MEAM (force field) gives the (0 1 0) surface plane of FeCoNi in No. 44 (t_film = 5.3 Å) a surface energy σ of 2.23 J/m².